Computed values

[r2SCAN] Gd3In5O12 [P-3m1]: modulus of rigidity (G) = 58 GPa, Young's modulus = 156 GPa
[r2SCAN] In2Tc2O7 [Fd-3m]: modulus of rigidity (G) = 89 GPa, Young's modulus = 234 GPa
[r2SCAN] TiIr3O8 [P2]: modulus of rigidity (G) = 93.7 GPa, Young's modulus = 251 GPa
[r2SCAN] GeMoO4 [C2/m]: modulus of rigidity (G) = 126 GPa, Young's modulus = 326 GPa
[r2SCAN+U] LuV2O6 [P-1]: modulus of rigidity (G) = 68 GPa, Young's modulus = 168 GPa
[r2SCAN] VMn4FeC2 [P-1]: modulus of rigidity (G) = 70 GPa, Young's modulus = 174 GPa
[r2SCAN] ScSnO2 [R-3m]: modulus of rigidity (G) = 58 GPa, Young's modulus = 151 GPa
[r2SCAN+rVV10] KNa2AcBi2Se6 [C2/m]: modulus of rigidity (G) = 21 GPa, Young's modulus = 53 GPa
[PBEsol] La3Re3O11 [Pn-3]: modulus of rigidity (G) = 88 GPa, Young's modulus = 228 GPa
[r2SCAN] Ag2TaSbO6 [Imm2]: modulus of rigidity (G) = 72 GPa, Young's modulus = 186 GPa
[r2SCAN] Sc2Nb3Mn9Al [C2]: modulus of rigidity (G) = 83 GPa, Young's modulus = 188 GPa
[r2SCAN] Mn2RhPt [I4/mmm]: modulus of rigidity (G) = 84 GPa, Young's modulus = 214 GPa
[r2SCAN+U] CuFe3O6 [Ia-3]: modulus of rigidity (G) = 80 GPa, Young's modulus = 211 GPa
[r2SCAN+U] copper metaborate [C2/c]: modulus of rigidity (G) = 97 GPa, Young's modulus = 252 GPa
[r2SCAN+U+rVV10] ScV2O6 [Cm]: modulus of rigidity (G) = 31 GPa, Young's modulus = 78 GPa
[r2SCAN] BaFe2S4 [Cccm]: modulus of rigidity (G) = 18 GPa, Young's modulus = 47 GPa